Relaxed structures from a DFT study of Pb on In's site in InAl3P4 (P-43m)

They can include metastable forms and reference structures, such as a clean host or a free molecule. Learned potentials proposed many of the starting structures, and made any amorphous part.

A periodic cell (Al18In5P24Pb, charge +1), relaxed in r2SCAN:
48
Lattice="-5.5794 -5.5794 5.5794 -5.5794 5.5794 5.5794 -5.5794 0 -11.1589" pbc="T T T"
P -7.033 1.46 -7.03
Al -8.344 -2.769 -5.6
In -5.578 -0.002 -5.573
Al -8.348 2.779 -5.553
P -9.667 -4.093 -4.095
P -7.036 -1.455 -4.12
P -9.701 1.45 -4.127
Al -11.172 -2.77 -2.77
Al -8.365 0.002 -2.787
Al -2.811 -0.022 -2.813
Al -11.13 2.778 -2.777
Al -5.578 2.785 -2.786
P -7.034 -4.117 -1.463
P -9.694 -1.458 -1.459
P -4.135 -1.451 -1.458
P -12.606 1.459 -1.459
P -7.037 1.46 -1.458
P -9.702 4.128 -1.452
Al -8.368 -2.795 -0.002
In -11.143 0.002 -0.003
In -5.594 0 -0.005
Al -8.367 2.787 -0.002
P -7.032 4.13 1.445
P -9.703 -4.12 1.455
P -12.599 -1.451 1.452
P -7.041 -1.459 1.454
P -1.492 -1.483 1.488
P -9.699 1.459 1.452
P -4.132 1.457 1.452
Al -5.562 -2.771 2.765
Al -13.923 -0.022 2.807
Al -8.371 0.001 2.781
Al -2.808 0.03 2.807
Al -11.156 2.786 2.781
Al -5.604 2.779 2.771
P -7.069 -4.091 4.09
P -9.699 -1.456 4.115
P -4.123 -1.455 4.121
P -7.037 1.453 4.119
Al -8.388 2.78 5.548
Al -8.392 -2.769 5.596
In -11.159 -0.001 5.562
In -5.579 0.007 5.573
Pb -5.579 5.578 5.576
P -7.031 -1.455 7.031
P -9.704 1.459 7.024
Al -8.347 0.029 8.345
P -9.663 -1.484 9.664

A periodic cell (Al18In5P24Pb, charge -1), relaxed in r2SCAN with forces of up to 0.11 eV/Å left:
48
Lattice="-5.5794 -5.5794 5.5794 -5.5794 5.5794 5.5794 -5.5794 0 -11.1589" pbc="T T T"
P -7.023 1.417 -7.059
Al -8.363 -2.777 -5.569
In -5.573 -0.018 -5.617
Al -8.35 2.746 -5.601
P -7.019 -1.439 -4.132
P -9.71 1.447 -4.132
P -9.6 -4.016 -4.009
Al -11.157 -2.777 -2.782
Al -5.587 -2.793 -2.792
Al -8.377 -0.005 -2.803
Al -2.824 0.015 -2.826
Al -11.178 2.749 -2.769
Al -5.595 2.786 -2.804
P -4.115 -1.474 -1.475
P -7.042 1.447 -1.468
P -9.698 4.1 -1.469
P -7.031 -4.118 -1.434
P -9.713 -1.433 -1.449
P -12.626 1.427 -1.43
Al -8.382 -2.78 -0.007
In -11.175 -0.016 0.021
In -5.576 -0.015 -0.042
Al -8.376 2.776 -0.004
P -9.738 -4.122 1.414
P -7.047 -1.425 1.426
P -4.13 1.427 1.416
P -12.639 -1.468 1.456
P -9.715 1.45 1.456
P -7.053 4.107 1.458
Al -5.607 -2.768 2.759
Al -13.942 0.009 2.804
Al -8.381 -0.001 2.789
Al -2.818 -0.026 2.79
Al -5.572 2.751 2.758
P -7.191 -3.981 3.976
P -3.998 3.967 3.99
P -4.148 -1.466 4.129
P -9.746 -1.434 4.114
P -7.046 1.451 4.119
Al -8.406 -2.764 5.557
In -11.188 -0.008 5.593
In -5.585 -0.004 5.568
Al -8.402 2.748 5.594
Pb -5.595 5.565 5.551
P -7.028 -1.46 7.008
P -9.736 1.42 7.046
P -7.159 3.976 7.155
Al -8.356 -0.025 8.354

A periodic cell (Al18In5P24Pb, atomic moments summing to 0.5 μB), relaxed in r2SCAN with forces of up to 0.11 eV/Å left:
48
Lattice="-5.5794 -5.5794 5.5794 -5.5794 5.5794 5.5794 -5.5794 0 -11.1589" pbc="T T T"
P -9.699 -1.446 -7.034
P -7.019 1.451 -7.046
Al -8.337 -2.76 -5.589
In -5.56 0.006 -5.595
Al -8.34 2.776 -5.58
P -12.597 -1.444 -4.139
P -7.014 -1.434 -4.13
P -9.693 1.462 -4.13
P -9.617 -4.034 -4.049
Al -11.156 -2.76 -2.776
Al -5.573 -2.783 -2.797
Al -13.921 0.013 -2.808
Al -8.359 0.008 -2.796
Al -2.798 0.005 -2.814
Al -11.144 2.775 -2.775
P -4.115 -1.452 -1.471
P -9.694 -1.435 -1.454
P -7.026 1.464 -1.467
P -9.686 4.125 -1.463
P -7.018 -4.109 -1.447
P -12.602 1.453 -1.447
Al -8.36 -2.774 -0.006
Pb -16.716 0.001 0.004
In -11.143 0.006 0.014
In -5.569 0.004 -0.021
Al -8.359 2.789 -0.007
P -9.699 -4.109 1.437
P -7.025 -1.437 1.444
P -4.117 1.457 1.435
P -7.033 4.125 1.45
P -12.608 -1.452 1.456
P -9.691 1.467 1.459
Al -11.149 -2.783 2.783
Al -5.568 -2.766 2.77
Al -13.918 0.006 2.806
Al -8.362 0.006 2.784
Al -2.8 0.013 2.792
Al -5.579 2.776 2.764
P -7.093 -4.05 4.052
P -9.705 -1.438 4.117
P -7.032 1.463 4.115
Al -8.377 -2.763 5.575
In -11.158 0.004 5.582
In -5.571 0.017 5.569
Al -8.385 2.776 5.566
P -9.704 1.452 7.035
P -7.102 4.046 7.103
P -9.619 -1.532 9.619

A periodic cell (Al36In11P48Pb, charge +1), relaxed in r2SCAN:
96
Lattice="5.5794 11.1589 5.5794 5.5794 5.5794 -11.1589 -5.5794 11.1589 -5.5794" pbc="T T T"
Al 0.029 13.93 -13.926
P 1.456 15.284 -12.6
In 0.001 11.171 -11.156
Al -2.784 13.954 -11.158
Al 2.788 19.526 -11.152
Al 2.766 8.395 -11.134
Al 2.796 13.945 -11.149
In 0 16.746 -11.147
P 4.13 9.711 -9.707
P 1.46 12.616 -9.697
P -1.454 15.282 -9.702
P 4.126 15.287 -9.703
P 1.459 18.196 -9.697
P 4.125 20.863 -9.705
Al 0 8.375 -8.364
Al -2.765 11.177 -8.39
Al 2.789 11.158 -8.365
Al 5.574 13.945 -8.373
Al 0.006 13.954 -8.37
Al 2.788 16.734 -8.367
Al 0.002 19.529 -8.369
Al 5.574 19.526 -8.369
Al 2.789 22.31 -8.371
Al 2.769 5.598 -8.345
Al 5.56 8.394 -8.344
P 4.121 7.039 -7.033
P 1.457 9.702 -7.034
P 7.036 9.706 -7.026
P -1.453 12.619 -7.038
P 4.118 12.62 -7.04
P 1.456 15.282 -7.031
P 7.023 15.285 -7.032
P 4.116 18.2 -7.04
P 1.455 20.863 -7.033
P 7.027 20.864 -7.035
P 4.116 23.78 -7.044
In 0.003 5.593 -5.579
Al 2.789 8.374 -5.573
In 0.013 11.167 -5.581
In 5.573 11.169 -5.578
Al 2.79 13.949 -5.577
Al 8.349 13.93 -5.603
Al -2.764 13.973 -5.599
In 0.002 16.748 -5.587
In 5.567 16.748 -5.579
Al 2.786 19.528 -5.582
Al -2.766 8.35 -5.549
P 1.463 7.037 -4.12
P -1.44 9.705 -4.125
P 4.129 9.703 -4.125
P 1.462 12.616 -4.12
P 7.043 12.619 -4.119
P -4.081 12.65 -4.081
P -1.446 15.286 -4.124
P 4.126 15.284 -4.125
P 9.675 15.251 -4.092
P 1.46 18.198 -4.116
P 7.033 18.196 -4.119
P 4.126 20.86 -4.129
Al 0.024 2.816 -2.813
Al -2.783 5.571 -2.783
Al 2.794 5.578 -2.79
Al 0.01 8.366 -2.784
Al -2.764 11.128 -2.764
Al 2.792 11.154 -2.792
Al 0.007 13.947 -2.791
Al 5.577 13.949 -2.793
Al 2.788 16.73 -2.79
Al -0.024 19.51 -2.809
P -1.462 7.042 -1.462
P 4.12 7.041 -1.461
P 1.457 9.707 -1.454
P -1.46 12.623 -1.46
P 4.118 12.621 -1.463
P 1.454 15.284 -1.454
P 7.031 15.28 -1.453
P -1.462 18.189 -1.462
P 4.114 18.201 -1.464
P 1.489 20.83 -1.483
P 1.453 4.131 -1.45
Pb 0 0.013 -0.001
In 0 5.599 -0.001
Al 2.786 8.366 -0.005
In 0 11.16 -0.001
In 5.58 11.169 -0.013
Al 2.79 13.947 -0.005
In 0 16.736 0
P 4.128 9.706 1.443
P 4.124 15.285 1.447
P 1.462 7.039 1.461
P 1.46 12.62 1.46
P 7.04 12.617 1.454
P 1.461 18.186 1.462
Al 2.785 5.571 2.785
Al 2.768 11.129 2.768
P 4.08 12.657 4.081

A periodic cell (Al36In11P48Pb, charge -1), relaxed in r2SCAN:
96
Lattice="5.5794 11.1589 5.5794 5.5794 5.5794 -11.1589 -5.5794 11.1589 -5.5794" pbc="T T T"
P 1.551 18.318 -15.185
P 4.119 12.617 -12.618
P 1.453 15.282 -12.62
Al 2.783 13.947 -11.162
In -0.007 16.742 -11.171
Al 2.788 19.531 -11.157
P 4.119 9.705 -9.699
P 1.456 12.609 -9.707
P 7.036 12.61 -9.699
P -1.453 15.282 -9.707
P 4.13 15.273 -9.71
P 1.457 18.19 -9.7
P 4.129 20.865 -9.706
Al 5.589 8.39 -8.352
Al 2.786 11.155 -8.37
Al 0.002 13.939 -8.378
Al 5.583 13.945 -8.362
Al 2.796 16.728 -8.375
Al 0 19.526 -8.368
Al 5.584 19.527 -8.37
Al 2.788 22.31 -8.362
Al 5.557 25.085 -8.343
P 1.461 15.269 -7.05
P 4.11 7.045 -7.042
P 1.451 9.702 -7.031
P 7.027 9.726 -7.01
P -1.466 12.626 -7.047
P 4.116 12.613 -7.035
P 7.039 15.279 -7.031
P 4.122 18.192 -7.041
P 1.45 20.86 -7.029
P 7.028 20.874 -7.039
P 4.114 23.755 -7.014
Al 2.78 8.36 -5.575
In -0.014 11.163 -5.586
In 5.559 11.159 -5.555
Al 2.79 13.946 -5.578
Al 8.341 13.925 -5.55
Al -2.775 13.97 -5.567
In 0.024 16.738 -5.6
In 5.592 16.746 -5.575
Al 2.8 19.53 -5.578
Al 8.358 19.544 -5.59
In 5.579 22.313 -5.59
P 1.474 18.171 -4.151
P 1.45 7.03 -4.121
P -1.461 9.704 -4.126
P 4.108 9.691 -4.118
P 1.456 12.61 -4.122
P 7.009 12.592 -4.105
P -1.431 15.305 -4.132
P 4.13 15.28 -4.129
P 7.044 18.202 -4.114
P 4.15 20.862 -4.143
P 9.553 15.156 -3.974
Al 2.788 5.576 -2.792
Al -0.005 8.367 -2.795
Al 2.782 11.149 -2.782
Al -2.788 11.175 -2.786
Al 0.001 13.951 -2.79
Al 5.581 13.951 -2.779
Al -2.783 16.734 -2.783
Al 2.796 16.73 -2.79
Al 8.338 16.724 -2.759
Al 0.028 19.502 -2.818
Al 5.576 19.524 -2.792
Al 2.82 22.302 -2.82
P 1.606 20.732 -1.608
P 1.459 4.125 -1.459
P 4.122 7.034 -1.462
P 4.117 12.613 -1.457
P -1.462 18.213 -1.46
P 4.145 18.175 -1.464
P 1.449 9.693 -1.448
P -1.451 12.617 -1.449
P 1.454 15.285 -1.449
P 7.017 15.281 -1.429
In -0.003 5.574 -0.002
Al 2.795 8.365 0.006
In -0.005 11.161 -0.004
In 5.583 11.166 0.013
Al 2.789 13.947 0.006
Al 8.365 13.943 -0.001
In 5.571 16.732 0
In 0.002 16.761 0.003
Al 2.816 19.506 -0.022
Pb -0.004 22.262 -0.004
P 1.442 12.606 1.443
P 4.12 15.294 1.449
P 4.128 9.699 1.46
P 7.043 12.621 1.466
P 1.465 18.211 1.465
Al 2.782 11.169 2.783
Al 5.569 13.964 2.779
Al 2.787 16.733 2.788
P 4.015 12.737 4.016

A periodic cell (Al36In11P48Pb, atomic moments summing to 0.5 μB), relaxed in r2SCAN:
96
Lattice="5.5794 11.1589 5.5794 5.5794 5.5794 -11.1589 -5.5794 11.1589 -5.5794" pbc="T T T"
Al -0.004 13.927 -13.924
P 1.452 15.283 -12.613
P 4.13 18.2 -12.607
Al 2.768 8.389 -11.154
In 0.002 11.164 -11.16
Al -2.79 13.947 -11.157
Al 2.787 13.948 -11.158
In -0.003 16.745 -11.16
Al 2.789 19.531 -11.155
In 5.578 22.327 -11.159
Pb 5.581 27.883 -11.154
P 4.124 9.706 -9.705
P 1.459 12.614 -9.701
P 7.04 12.615 -9.696
P -1.454 15.282 -9.705
P 4.125 15.281 -9.707
P 1.458 18.196 -9.699
P 7.03 18.196 -9.705
P 4.126 20.864 -9.704
P 7.039 23.781 -9.697
Al 0.001 8.366 -8.369
Al 2.787 11.156 -8.369
Al -0.001 13.943 -8.374
Al 5.579 13.949 -8.368
Al 2.788 16.731 -8.37
Al 8.353 16.73 -8.383
Al 5.58 19.531 -8.368
Al 2.788 22.312 -8.367
Al 2.758 5.577 -8.336
Al 5.578 8.397 -8.346
P 4.117 7.043 -7.041
P 1.452 9.702 -7.034
P 7.03 9.722 -7.013
P -1.465 12.619 -7.041
P 4.115 12.619 -7.041
P 1.454 15.273 -7.042
P 7.033 15.28 -7.029
P 4.115 18.2 -7.044
P 1.452 20.861 -7.033
P 7.027 20.873 -7.037
P 4.114 23.763 -7.025
In -0.002 5.583 -5.577
Al -2.766 8.346 -5.58
Al 2.782 8.364 -5.578
In 0 11.167 -5.581
In 5.561 11.167 -5.566
Al 2.788 13.949 -5.579
Al 8.345 13.925 -5.573
Al -2.765 13.977 -5.579
In 0.013 16.747 -5.596
In 5.575 16.746 -5.581
Al 2.792 19.532 -5.58
P 1.456 7.034 -4.119
P -1.455 9.706 -4.128
P 4.116 9.694 -4.125
P 1.46 12.617 -4.117
P 7.021 12.604 -4.111
P -1.433 15.302 -4.128
P 4.125 15.282 -4.127
P 1.468 18.183 -4.136
P 7.04 18.193 -4.118
P 4.146 20.858 -4.139
P -4.04 12.708 -4.04
P 9.608 15.203 -4.03
Al 0.004 2.811 -2.81
Al 2.789 5.576 -2.791
Al -0.001 8.369 -2.791
Al 5.578 8.369 -2.79
Al -2.772 11.155 -2.77
Al 2.789 11.151 -2.789
Al 0.003 13.952 -2.788
Al 5.576 13.95 -2.785
Al -2.788 16.732 -2.787
Al 2.792 16.732 -2.79
Al 0.006 19.507 -2.814
Al 2.818 22.315 -2.822
P 1.454 4.127 -1.453
P -1.465 7.041 -1.464
P 4.116 7.04 -1.463
P 1.452 9.701 -1.453
P 4.114 12.619 -1.46
P 1.455 15.285 -1.451
P -1.462 18.204 -1.463
P 4.134 18.184 -1.464
P 1.55 20.782 -1.548
P 7.017 15.276 -1.434
In -0.002 5.588 -0.001
Al 2.789 8.369 0.001
In 0.002 11.159 0.003
In 5.579 11.165 -0.002
Al 2.789 13.95 0.003
P 4.122 15.293 1.448
P 4.128 9.702 1.455
P 7.038 12.616 1.459
Al 2.787 16.734 2.788
P 4.044 12.702 4.044

A periodic cell (Al18In5P24Pb, charge +1), relaxed in HSE06:
48
Lattice="-5.5794 -5.5794 5.5794 -5.5794 5.5794 5.5794 -5.5794 0 -11.1589" pbc="T T T"
P -7.03 1.457 -7.025
Al -8.344 -2.768 -5.599
In -5.577 -0.005 -5.575
Al -8.348 2.78 -5.552
P -9.671 -4.096 -4.099
P -7.034 -1.45 -4.122
P -9.705 1.447 -4.13
Al -11.173 -2.77 -2.77
Al -8.365 0.004 -2.787
Al -2.812 -0.019 -2.812
Al -11.132 2.778 -2.777
Al -5.579 2.785 -2.786
P -7.031 -4.121 -1.458
P -9.694 -1.457 -1.458
P -4.136 -1.449 -1.457
P -12.603 1.455 -1.453
P -7.035 1.456 -1.453
P -9.703 4.13 -1.451
Al -8.368 -2.795 -0.001
In -11.142 -0.001 -0.005
In -5.592 -0.002 -0.007
Al -8.367 2.788 -0.001
P -9.703 1.456 1.449
P -4.136 1.454 1.449
P -7.03 4.135 1.443
P -9.707 -4.123 1.452
P -7.039 -1.454 1.452
P -1.489 -1.478 1.486
P -12.596 -1.446 1.45
Al -5.563 -2.771 2.765
Al -13.924 -0.02 2.807
Al -8.372 0.004 2.782
Al -2.808 0.032 2.807
Al -11.157 2.786 2.781
Al -5.605 2.779 2.771
P -7.066 -4.095 4.095
P -9.7 -1.455 4.116
P -4.124 -1.454 4.122
P -7.034 1.45 4.124
Al -8.388 2.781 5.549
Al -8.392 -2.768 5.597
In -11.157 -0.003 5.56
In -5.578 0.004 5.571
Pb -5.577 5.575 5.574
P -7.028 -1.45 7.029
P -9.708 1.456 7.021
Al -8.347 0.031 8.345
P -9.663 -1.483 9.665

A periodic cell (Al18In5P24Pb, charge -1), relaxed in HSE06:
48
Lattice="-5.5794 -5.5794 5.5794 -5.5794 5.5794 5.5794 -5.5794 0 -11.1589" pbc="T T T"
P -7.028 1.416 -7.055
Al -8.365 -2.782 -5.572
In -5.568 -0.019 -5.621
Al -8.354 2.752 -5.603
P -7.022 -1.437 -4.14
P -9.707 1.447 -4.132
P -9.608 -4.017 -4.016
Al -11.165 -2.78 -2.787
Al -5.597 -2.791 -2.791
Al -8.382 -0.009 -2.802
Al -2.819 0.017 -2.816
Al -11.175 2.752 -2.771
P -4.12 -1.476 -1.476
P -7.043 1.454 -1.484
P -9.688 4.097 -1.469
P -7.037 -4.119 -1.432
P -9.728 -1.436 -1.447
P -12.619 1.426 -1.431
In -5.579 -0.009 -0.052
Al -8.382 -2.771 -0.006
In -11.176 -0.015 0.031
Al -8.375 2.767 -0.003
P -9.729 -4.126 1.411
P -7.03 -1.429 1.426
P -4.137 1.425 1.417
P -12.636 -1.475 1.465
P -9.718 1.451 1.466
P -7.062 4.107 1.457
Al -11.159 -2.791 2.777
Al -5.6 -2.775 2.768
Al -13.944 0.014 2.798
Al -8.375 -0.006 2.785
Al -2.811 -0.026 2.78
Al -5.579 2.752 2.756
P -7.177 -3.991 3.987
P -4.012 3.968 3.993
P -4.142 -1.457 4.129
P -9.739 -1.429 4.125
P -7.049 1.449 4.118
Pb -5.601 5.567 5.546
Al -8.401 -2.773 5.559
In -11.192 -0.007 5.597
In -5.587 -0.002 5.569
Al -8.399 2.753 5.593
P -7.034 -1.454 7.01
P -9.732 1.42 7.042
P -7.148 3.978 7.146
Al -8.362 -0.025 8.362

A periodic cell (Al18In5P24Pb, net moment 1 μB), relaxed in HSE06:
48
Lattice="-5.5794 -5.5794 5.5794 -5.5794 5.5794 5.5794 -5.5794 0 -11.1589" pbc="T T T"
P -7.022 1.445 -7.044
Al -8.348 -2.765 -5.581
In -5.566 -0.001 -5.594
Al -8.346 2.77 -5.58
P -9.631 -4.044 -4.054
P -7.019 -1.437 -4.127
P -9.703 1.458 -4.129
Al -11.158 -2.765 -2.774
Al -5.577 -2.785 -2.794
Al -13.928 0.006 -2.807
Al -8.368 0.008 -2.797
Al -2.806 0.007 -2.814
Al -11.155 2.77 -2.772
P -4.118 -1.455 -1.466
P -7.036 1.46 -1.464
P -9.695 4.121 -1.461
P -7.026 -4.113 -1.447
P -9.7 -1.435 -1.449
P -12.612 1.447 -1.441
Al -8.368 -2.779 -0.003
In -11.156 0 0.015
In -5.578 0 -0.026
Al -8.368 2.788 -0.003
P -9.712 -4.113 1.438
P -7.036 -1.434 1.44
P -4.124 1.446 1.433
P -12.618 -1.454 1.457
P -9.702 1.461 1.456
P -7.039 4.124 1.452
Al -11.161 -2.786 2.785
Al -5.582 -2.766 2.766
Al -13.931 0.007 2.805
Al -8.369 0.009 2.788
Al -2.807 0.006 2.798
Al -5.583 2.769 2.762
P -7.109 -4.044 4.048
P -4.043 4.039 4.039
P -4.131 -1.454 4.127
P -9.716 -1.438 4.117
P -7.034 1.459 4.122
Al -8.389 -2.764 5.575
In -11.168 0 5.581
In -5.577 0.007 5.573
Al -8.39 2.77 5.574
Pb -5.576 5.574 5.571
P -7.024 -1.451 7.021
P -9.716 1.445 7.037
P -7.11 4.043 7.108

A periodic cell (Al18In5P24Pb, charge +1), relaxed in DD-RSH-CAM:
48
Lattice="-5.5794 -5.5794 5.5794 -5.5794 5.5794 5.5794 -5.5794 0 -11.1589" pbc="T T T"
P -7.033 1.46 -7.03
Al -8.344 -2.769 -5.6
In -5.578 -0.002 -5.573
Al -8.348 2.779 -5.553
P -9.667 -4.093 -4.095
P -7.036 -1.455 -4.12
P -9.701 1.45 -4.127
Al -11.172 -2.77 -2.77
Al -8.365 0.002 -2.787
Al -2.811 -0.022 -2.813
Al -11.13 2.778 -2.777
Al -5.578 2.785 -2.786
P -7.034 -4.117 -1.463
P -9.694 -1.458 -1.459
P -4.135 -1.451 -1.458
P -12.606 1.459 -1.459
P -7.037 1.46 -1.458
P -9.702 4.128 -1.452
Al -8.368 -2.795 -0.002
In -11.143 0.002 -0.003
In -5.594 0 -0.005
Al -8.367 2.787 -0.002
P -7.032 4.13 1.445
P -9.703 -4.12 1.455
P -12.599 -1.451 1.452
P -7.041 -1.459 1.454
P -1.492 -1.483 1.488
P -9.699 1.459 1.452
P -4.132 1.457 1.452
Al -5.562 -2.771 2.765
Al -13.923 -0.022 2.807
Al -8.371 0.001 2.781
Al -2.808 0.03 2.807
Al -11.156 2.786 2.781
Al -5.604 2.779 2.771
P -7.069 -4.091 4.09
P -9.699 -1.456 4.115
P -4.123 -1.455 4.121
P -7.037 1.453 4.119
Al -8.388 2.78 5.548
Al -8.392 -2.769 5.596
In -11.159 -0.001 5.562
In -5.579 0.007 5.573
Pb -5.579 5.578 5.576
P -7.031 -1.455 7.031
P -9.704 1.459 7.024
Al -8.347 0.029 8.345
P -9.663 -1.484 9.664

A periodic cell (Al18In5P24Pb, charge -1), relaxed in DD-RSH-CAM:
48
Lattice="-5.5794 -5.5794 5.5794 -5.5794 5.5794 5.5794 -5.5794 0 -11.1589" pbc="T T T"
P -7.031 1.419 -7.055
Al -8.366 -2.783 -5.574
In -5.568 -0.019 -5.62
Al -8.355 2.754 -5.602
P -7.026 -1.439 -4.139
P -9.705 1.448 -4.131
P -9.612 -4.02 -4.019
Al -11.168 -2.782 -2.788
Al -5.599 -2.792 -2.791
Al -8.382 -0.009 -2.801
Al -2.818 0.016 -2.814
Al -11.173 2.753 -2.772
P -4.119 -1.479 -1.479
P -9.726 -1.44 -1.453
P -7.045 1.455 -1.486
P -9.685 4.095 -1.47
P -7.041 -4.118 -1.434
P -12.62 1.43 -1.434
In -5.58 -0.009 -0.051
Al -8.381 -2.77 -0.006
In -11.176 -0.015 0.029
Al -8.374 2.766 -0.002
P -9.726 -4.124 1.414
P -7.031 -1.432 1.43
P -4.136 1.429 1.42
P -12.638 -1.477 1.467
P -9.717 1.453 1.467
P -7.064 4.106 1.458
Al -11.158 -2.791 2.777
Al -5.598 -2.776 2.769
Al -13.946 0.013 2.797
Al -8.375 -0.006 2.785
Al -2.809 -0.024 2.778
Al -5.581 2.754 2.758
P -7.175 -3.993 3.989
P -4.016 3.972 3.997
P -4.137 -1.458 4.124
P -9.734 -1.433 4.123
P -7.051 1.451 4.117
Pb -5.603 5.568 5.545
Al -8.399 -2.774 5.561
In -11.191 -0.008 5.595
In -5.586 -0.003 5.568
Al -8.398 2.754 5.592
P -7.038 -1.454 7.013
P -9.729 1.422 7.043
P -7.146 3.98 7.144
Al -8.364 -0.023 8.365

A periodic cell (Al18In5P24Pb, net moment 1 μB), relaxed in DD-RSH-CAM:
48
Lattice="-5.5794 -5.5794 5.5794 -5.5794 5.5794 5.5794 -5.5794 0 -11.1589" pbc="T T T"
P -7.025 1.447 -7.044
Al -8.349 -2.766 -5.582
In -5.566 -0.001 -5.594
Al -8.348 2.772 -5.58
P -9.632 -4.045 -4.055
P -7.023 -1.439 -4.125
P -9.701 1.46 -4.128
Al -11.159 -2.767 -2.775
Al -5.578 -2.786 -2.794
Al -13.93 0.007 -2.805
Al -8.368 0.008 -2.797
Al -2.805 0.006 -2.813
Al -11.154 2.771 -2.773
P -4.116 -1.458 -1.468
P -9.698 -1.439 -1.453
P -7.038 1.462 -1.465
P -9.693 4.119 -1.463
P -7.029 -4.111 -1.449
P -12.613 1.45 -1.444
Al -8.368 -2.779 -0.003
In -11.156 -0.001 0.014
In -5.578 -0.001 -0.026
Al -8.368 2.788 -0.002
P -9.709 -4.112 1.441
P -7.038 -1.437 1.444
P -4.123 1.449 1.436
P -12.62 -1.455 1.46
P -9.7 1.462 1.458
P -7.041 4.123 1.454
Al -11.161 -2.786 2.786
Al -5.581 -2.767 2.767
Al -13.932 0.006 2.804
Al -8.369 0.009 2.788
Al -2.806 0.007 2.796
Al -5.583 2.771 2.764
P -7.107 -4.045 4.049
P -4.045 4.041 4.041
P -4.127 -1.455 4.123
P -9.712 -1.442 4.115
P -7.036 1.461 4.12
Al -8.387 -2.765 5.576
In -11.167 0 5.58
In -5.576 0.006 5.572
Al -8.389 2.771 5.573
Pb -5.577 5.574 5.571
P -7.027 -1.452 7.025
P -9.713 1.447 7.038
P -7.109 4.044 7.107
